DFT results

When an O atom (bonded to 1 In, 1 Ga and 1 Zn; 2.87 Å from the defect) at an O vacancy holding one H (charge -1; as H on metal; the missing O was bonded to 2 In and 1 Ga; nearest metals In at 1.9 Å, Ga at 1.9 Å, In at 2.1 Å, Zn at 3.9 Å and Zn at 3.9 Å) in a-InGaZnO4 at a low density of 5.53 g/cm³ is calculated with DFT (r2SCAN) (remark: not checked against measurements; a learned potential made the glass; metals trap two of the electrons, and in HSE06 such forms are almost never as stable as charge +1; without the cell's charged background, about 0.2 eV higher per unit of positive charge; with the core hole its sign may differ), the initial-state oxygen 1s core-electron binding energy minus its mean value in the film without defects is 0.16 eV and the initial-state O 1s core-level binding energy shift relative to the same atom in the defect-free structure is -0.14 eV.